Calculations on the recoil ejection of HfF from the surface of monoclinic HfO<sub>2</sub>(001) fluorinated with 7.6 bridging F/nm² (14.26 eV recoil along the outward surface normal applied to HfF as a unit, bridging ligands included, 4 Hf-O, 1 Hf-F and 1 F-Hf surface bonds, Hf 1.13 Å beneath the topmost atom, 1.06 nm² supercell, T = 0 K, single MD trajectory, fragment taken as the kicked atoms with any ligands carried along, less any that detached) with r²SCAN molecular dynamics (remark: may be off, as the trajectory didn't conserve energy well) yield a m<sub>sph</sub> of the departing fragment at t = 184.87 fs of 0.00 μB and a m<sub>sph</sub> of the departing fragment at t = 247.78 fs of 0.00 μB.